First-principles data

Calculations on the reaction O-GaCl2* + H2O → O-GaCl(OH)* + HCl (co-reactant's ligand exchange; following O-H* + GaCl3 → O-GaCl2* + HCl; the grafted Ga is bonded to one O and one OH of the surface) on (101) face of α-cristobalite (SiO2) bearing 4.9 single silanols (≡Si–OH) per square nanometre (A_cell = 1.63 nm²) with transition-state theory on HSE06-D3(BJ)//r2SCAN+rVV10 (remark: r2SCAN+rVV10 missed its lab check on barriers; a higher saddle may lie on the way) yield a log10 of the number of barrier crossings per second per free site from the gas at 1 Torr and 200 °C of -4.0, a log10 of the number of barrier crossings per second per free site from the gas at 1 Torr and 300 °C of -3.0, a log10 of the number of barrier crossings per second per free site from the gas at 1 Torr and 400 °C of -2.3, a log10 of the first-order rate constant in s⁻¹ for barrier crossing from the adsorbed state at 100 °C of -6.3, a log10 of the first-order rate constant in s⁻¹ for barrier crossing from the adsorbed state at 200 °C of -2.3 and a log10 of the first-order rate constant in s⁻¹ for barrier crossing from the adsorbed state at 300 °C of 0.3. Calculations on the reaction SiH3Cl(g) → SiH2Cl* + H* (dissociative adsorption) at neighbouring atoms of two dimers in one row (bare Si and bare Si) on H-terminated Si(001)-(2×1) except at the reaction site (in-plane supercell area 2.36 nm²) with transition-state theory on r2SCAN+rVV10 (remark: this method missed its lab check on barriers; a barrierless path may exist) yield a log10 of the number of barrier crossings per second per free site from the gas at 1 Torr, 400 °C of 4.2, a log10 of the number of barrier crossings per second per free site from the gas at 1 Torr, 600 °C of 3.9, a log10 of the number of barrier crossings per second per free site from the gas at 1 Torr, 800 °C of 3.7 and a log10 of the number of barrier crossings per second per free site from the gas at 1 Torr, 1000 °C of 3.7. With transition-state theory on rev-vdW-DF2//r2SCAN+rVV10, we obtain for the reaction SiCl4(g) → SiCl3* + Cl* (dissociative adsorption; the two halves go to neighbouring atoms of two dimers in one row) at whichever two nearby dimer atoms give the lowest path (bare Ge and bare Ge) on clean germanium (001) surface with a 2×1 reconstruction (in-plane supercell area 2.56 nm²) (remark: r2SCAN+rVV10 missed its lab check on barriers; a lower path may exist) a log10 of the number of barrier crossings per second per free site from the gas at 1 Torr, 300 °C of 0.9, a log10 of the number of barrier crossings per second per free site from the gas at 1 Torr, 400 °C of 1.0, a log10 of the number of barrier crossings per second per free site from the gas at 1 Torr, 500 °C of 1.1, a log₁₀ of the first-order rate constant for reaction from the adsorbed state, in s⁻¹, at 300 °C of 8.7, a log₁₀ of the first-order rate constant for reaction from the adsorbed state, in s⁻¹, at 400 °C of 9.2 and a log₁₀ of the first-order rate constant for reaction from the adsorbed state, in s⁻¹, at 500 °C of 9.6. With transition-state theory on rev-vdW-DF2//r2SCAN+rVV10, we obtain for the reaction N-Ti(NH2)(NMe2)2* + NH3 → N-Ti(NH2)2(NMe2)* + HNMe2 (co-reactant's ligand exchange; following N-H* + Ti(NMe2)4 → N-Ti(NMe2)3* + HNMe2 and then N-Ti(NMe2)3* + NH3 → N-Ti(NH2)(NMe2)2* + HNMe2; the grafted Ti is bonded to one NH of the surface) on β-Si3N4(0001) slab with 6.0 NH2 and 6.0 NH surface sites per nm² (A_cell = 1.50 nm²) (remark: r2SCAN+rVV10 missed its lab check on barriers) a log10 of the number of barrier crossings per second per free site from the gas at 1 Torr and 100 °C of -5.6, a log10 of the number of barrier crossings per second per free site from the gas at 1 Torr and 200 °C of -3.9, a log10 of the number of barrier crossings per second per free site from the gas at 1 Torr and 300 °C of -2.7, a log10 of the number of barrier crossings per second per free site from the gas at 1 Torr and 400 °C of -1.9, a log10 of the first-order rate constant in s⁻¹ for barrier crossing from the adsorbed state at 100 °C of 0.8 and a log10 of the first-order rate constant in s⁻¹ for barrier crossing from the adsorbed state at 200 °C of 3.2.